With HISS, we obtain for Na<sub>5</sub>H<sub>4</sub>F in R-3m a calculated minimum direct band gap of 5.983 eV.

With r2SCAN0+SOC, we obtain for InGa<sub>3</sub>As<sub>2</sub>Sb<sub>2</sub> in R3m (+1.5% biaxial strain in the (11-20) plane) a cell volume per atom of 27.4 Å^3/atom.

Calculations on NbNi<sub>3</sub> in P6<sub>3</sub>/mmc with PBEsol (remark: without LO-TO splitting) yield a highest-frequency Γ mode without LO–TO splitting of 271 cm⁻¹.

Calculations on CaMg<sub>2</sub>Sb<sub>2</sub> in P-3m1 (+2% biaxial strain in the (0001) plane) with HSE06@PBE yield a calculated band gap of 1.09 eV.